[HSE] CaPbO2 (calcium lead oxide) in C2/c, monoclinic: computed minimum direct band gap = 1.96 eV
[PBEsol, for the best-conducting or the mean polarisation] SrRh4Ge6 (strontium rhodium germanide) in P-6m2, hexagonal, wavelength: 633, thickness: 10: lowest plasmon excitation energy (polarization-averaged or polarized along the best-conducting direction) = 17.45 eV
[r²SCAN] CaTl2Pb in P4/mmm: bandwidth of hyperbolic dispersion = 0.00 eV, CIE 1976 a,b chroma = 2, color coordinate L* = 92, a* value = -1, CIE b* = 2, lowest plasma energy Ep over electric-field directions = 7.25 eV
[r²SCAN+rVV10] NbC2O4 in P-1, triclinic: density = 3.01 g/cm³, E_coh per atom = 6.42 eV per atom
[LDA] RbVB2O6 in Cc, monoclinic: density = 3.47 g/cm³
[r²SCAN+rVV10] monoclinic niobium(IV) telluride: magnetic moment per atom = 0.0 μB/atom
[r²SCAN] Rb2Te5 (rubidium telluride) in C2/m, monoclinic: electronic dielectric constant = 11.84
[r²SCAN+rVV10] RbYI3 (rubidium yttrium iodide) in P63/m, hexagonal: cell volume per atom = 41 A^3/atom
[r²SCAN] LiBO2 in I-42d: electronic dielectric constant = 2.81, lowest optical phonon frequency ω_opt(Γ) = 307 cm^-1, maximum phonon frequency ω_max at Γ (with NAC) = 1211 cm^-1, mean infrared-active phonon frequency = 447 cm^-1
[r²SCAN] Sr2H2ICl in P4mm, tetragonal: computed energy gap = 4.2 eV
[r²SCAN] HfRuBe2 in Cmcm: computed energy gap = 0.0 eV
[r²SCAN] La3Cr2N6 (lanthanum chromium nitride) in I4/mmm, tetragonal: maximum magnetic moment on an individual atom = 1.22 μB, saturation magnetisation μ_0M_s = 0.00 T, magnitude of the spin polarisation P at the Fermi energy = 0.0 %, energy gain of the FM state over the most stable alternative spin configuration = -7 meV per magnetic atom
[r²SCAN+rVV10] CuHfTaS5 in Cmc21: me* = 0.57 m_0
[r²SCAN, of the electrons alone, at long wavelengths] NaZn4P3 in R-3m: index of refraction = 3.134, linear birefringence = 0.460
[r²SCAN] Cd2SnSe4 (cadmium tin selenide) in P-42m, tetragonal: clamped-ion permittivity ε∞ computed with the r2SCAN functional = 6.69
[r²SCAN] Na3Li4Mg3Cl13 (sodium lithium magnesium chloride) in P63, hexagonal: static k value = 5
[r²SCAN] Li3AgCr2O8 (lithium silver chromium oxide) in P-3, trigonal, non-spin-polarized: ΔHf = -1.9 eV per atom
[r²SCAN] AgYTe2 (silver yttrium telluride) in P3m1, trigonal: effective electron mass mn* in the direction of lowest mass = 0.58 m_0, effective electron mass mn* in the direction of largest mass = 1.44 m_0, electron density-of-states effective mass = 2.12 m_0, CB to CB+1 separation ΔE at the CBM k-point = 1.52 eV, smallest vertical gap to the next band up among states near the conduction band edge = 1.28 eV, minimum eigenvalue of the hole effective-mass tensor = 0.34 m_0
[r²SCAN] tantalum disilicide in I4/mmm, tetragonal: solar absorptance αs (flat surface) = 47 %, −ε1/ε2 at 633 nm = 0.00, reflectance at 633 nm = 48 %, polarization-dependent reflectance difference (633 nm) = 11 points, second-highest principal plasma energy divided by the highest = 1
[r²SCAN+rVV10] CaMg2Sb2 (calcium magnesium antimonide) in P-3m1, trigonal: static k value = 15
[G0W0@r²SCAN (with r²SCAN's spin-orbit coupling added)] SrHg2O2 (strontium mercury oxide) in C2/m, monoclinic: computed minimum direct band gap (G0W0+SOC) = 3.35 eV, computed G₀W₀+SOC gap difference Eg(direct) − Eg(fundamental) = 0.36 eV
[r²SCAN+rVV10] ZrSnO4 (zirconium tin oxide) in P2/c, monoclinic: magnetic moment per atom = 0.0 μB/atom
[r²SCAN+rVV10] CoSCl in Pmmn, orthorhombic: effective hole mass mh* along the direction of largest mass = 17.59 m_0, energy separation to the next band at the valence band maximum = 0.31 eV, smallest vertical gap to the next band up among states near the conduction band edge = 0.05 eV, smallest separation ΔE_min to the next band for near-edge hole states = 0.17 eV, lightest in-plane electron effective mass = 0.20 m_0, ratio of maximum to minimum in-plane electron effective mass = 19.9
[r²SCAN+rVV10] Cs3Rb2ThP3 (cesium rubidium thorium phosphide) in C2/m, monoclinic, temperature: 300: lattice thermal conductivity along the most conductive direction at 300 K (BTE, r2SCAN) = 0.36 W m⁻¹ K⁻¹, minimum principal component of κph(300 K) from the BTE at the r²SCAN level = 0.28 W m⁻¹ K⁻¹, ratio of largest to smallest principal lattice thermal conductivity at 300 K from the phonon Boltzmann equation at the r²SCAN level = 1.27, r2SCAN-BTE orientationally averaged lattice thermal conductivity at 300 K in the isotopically pure limit = 0.32 W m⁻¹ K⁻¹, r2SCAN+vdW average phonon linewidth-to-frequency ratio at 300 K = 6.6 %, relative coherence contribution to the lattice thermal conductivity at 300 K (dispersion-corrected r2SCAN) = 40 %
[r²SCAN+rVV10] vacancy-ordered double perovskite dipotassium hexachloropalladate in Fm-3m, cubic: electron density-of-states effective mass = 1.27 m_0, effective electron mass mn* in the direction of lowest mass = 0.64 m_0, effective electron mass mn* in the direction of largest mass = 0.64 m_0, CB to CB+1 separation ΔE at the CBM k-point = 1.08 eV, hole DOS mass = 6.96 m_0, minimum eigenvalue of the hole effective-mass tensor = 1.73 m_0
[r²SCAN+rVV10] L1₁-ordered PtCu: solar absorptance αs (flat surface) = 28 %
[r²SCAN] NaWSbO6 in R3, rhombohedral: density = 6.41 g/cm³, decomposition energy (negative if stable) = 59 meV per atom, E_coh per atom = 5.14 eV per atom
[HSE] NaZrO(PO4) in C2/c, monoclinic: computed energy gap = 5.9 eV
[r²SCAN] BaCd2In2 in I4/mmm: magnetic moment per atom = 0.0 μB/atom
[GGA-PBEsol] barium carbodiimide in P63/mmc, hexagonal: density = 3.80 g/cm³ [experimental value: BaCN2 (orthorhombic, Pn21a or Pnma): density 3.11 g/cm³ (single crystal, X-ray density, X-ray diffraction)]
[r²SCAN+U] rhombohedral lanthanum orthochromite: density = 6.75 g/cm³, decomposition energy (negative if stable) = -125 meV per atom [experimental value: LaCrO3 (perovskite, Pnma): density 6.74 g/cm³]
[r²SCAN+rVV10, averaged at 300 K] kesterite Ag2ZnGeSe4: direction-averaged hole mass = 0.55 m_0